- fluorite silica: LDA relative total energy (C2/c phase taken as zero) 1033 meV atom⁻¹